(11-20)-oriented LaNiGe surface [P6$_3$/mmc], 6.2 Å film
functional: DFT (LDA)
density of states within about 0.2 eV of the Fermi energy: 1.110 states/eV per atom

NbAu2Zn3 [P4/mmm]
functional: HISS
density of states within about 0.2 eV of the Fermi energy: 0.337 states/eV per atom

CaCoMnGe$_2$ [I-4m2]
functional: GAM
density of states within about 0.2 eV of the Fermi energy: 0.493 states/eV per atom
spin polarization near the Fermi level: 16.74 %
maximum atom-resolved spin moment: 3.000 μB

GeSiCSn [Pmm2], (010) surface, 5.6 Å film
functional: DFT-PBEsol
density of states within about 0.2 eV of the Fermi energy: 0.443 states/eV per atom

La2RhAs2 [P63/mmc], (11-20) surface, 6.4 Å film
functional: r2SCAN+rVV10
density of states within about 0.2 eV of the Fermi energy: 0.819 states/eV per atom

Mn$_2$Pt$_5$Zn, slab model of the (100) surface, about 8 Å thick ({110} on the underlying cubic axes), with V for the outermost Mn
functional: BEEF-vdW
density of states within about 0.2 eV of the Fermi energy: 0.673 states/eV per atom
spin polarization near the Fermi level: 28.12 %
maximum atom-resolved spin moment: 3.869 μB

(010)-oriented W$_7$Ag surface [Cmmm], 8.9 Å film
functional: hybrid DFT (HSE06)
density of states within about 0.2 eV of the Fermi energy: 0.583 states/eV per atom

(110)-oriented CaY$_2$Cu surface [P4/mmm], 12.4 Å film
functional: hybrid DFT (HSE06)
density of states within about 0.2 eV of the Fermi energy: 0.698 states/eV per atom

(100)-oriented Y$_5$SnSe$_4$ surface [I4/m], 9.2 Å film
functional: DFT-PBEsol
remark: doubtful
density of states within about 0.2 eV of the Fermi energy: 0.372 states/eV per atom

(100)-oriented SrAuCuSi$_2$ surface [I-4m2], 8.5 Å film
functional: hybrid DFT (HSE06)
density of states within about 0.2 eV of the Fermi energy: 0.315 states/eV per atom

Au2Bi3 [P63/mmc], (0001) surface, 13.3 Å film
functional: DFT (r2SCAN)
remark: doubtful
density of states within about 0.2 eV of the Fermi energy: 0.587 states/eV per atom

Sc4AsSe4 [I4/m], (001) surface, 5.4 Å film
functional: DFT-PBEsol
density of states within about 0.2 eV of the Fermi energy: 0.535 states/eV per atom